Task: estimate the r2SCAN+rVV10 result for the band of the rock of CH3 bonded to Si (mixed with the antisymmetric Si-C stretch of CH3 bonded to Si; motion of the slab's own bonds; the 3rd highest in wavenumber of 3 such; 2 modes per cell) at the reacting site before the step O-SiMe3* + SiH2Cl2 → O-SiH2Cl* + SiMe3Cl (earlier: SiMe3(NMe2) binds at O-H and loses NMe2 as HNMe2) on α-cristobalite SiO$_{2}$(101) slab bearing 4.9 single silanols (≡Si-OH) per square nanometer of surface (computational cell 1.6 nm² in area) (remark: such values missed their lab check in r2SCAN+rVV10; less sure, as it couples to atoms that were held).
Answer: harmonic wavenumber (intensity-weighted mean) 665 cm-1 and harmonic wavenumber with D in place of H 501 cm-1